* tetragonal SnBaAs2 (space group I-42d), (112) face: r²SCAN+rVV10 (remark: perhaps lowered by a distortion) surface formation energy 0.65 J/m2
* triclinic Mg16Ca7LiF48 (space group P1), (001) face: DFT (r2SCAN) surface formation energy 0.74 J/m2
* KCa4Co8GaGe7 (space group I4mm), (001) surface: r²SCAN+rVV10 surface formation energy 0.26 J/m2
* TaNbB2 (space group Amm2), (113) surface: DFT-PBEsol surface formation energy 3.69 J/m2
* Sc2MgCu2 (space group P4/mbm), (101) surface: DFT (r2SCAN) surface formation energy 1.42 J/m2
* hexagonal MoTa2S6 (space group P6_3/mcm), (0001) face: DFT (r2SCAN) surface formation energy 0.04 J/m2
* orthorhombic Hg4Pd5La (space group Cmmm), (010) face: DFT (r2SCAN) surface formation energy 0.41 J/m2
* rhombohedral La2BaO4 (space group R-3m), (01-18) face: r²SCAN+rVV10 surface formation energy 0.93 J/m2